First-principles data

harmonic transition-state theory on RPBE//rev-vdW-DF2 predicts that the formation of NH2* and H* from NH3* on the Mo(110) slab with Cp preadsorbed at a surface density of 1.7 nm⁻² (lateral cell area: 1.75 nm²) (remark: any barrier to entering the layer is left out) has a log10 of the reaction probability per collision from the gas (300 °C, if the layer doesn't block it) of -7.4.
harmonic transition-state theory on RPBE//rev-vdW-DF2 predicts that the reaction Ru(C2H5)Cp(CO)2* → Ru(cyclo[CCHCHCHCH])(C2H5)(CO)2* + H* on Ru(0001) precovered with 1.9 (Cp) per nm² (lateral cell area: 1.59 nm²) (remark: may be too fast, as any rise to the separated fragments isn't counted) has a log10 of the reaction probability per collision from the gas (300 °C, if the layer doesn't block it) of -12.7.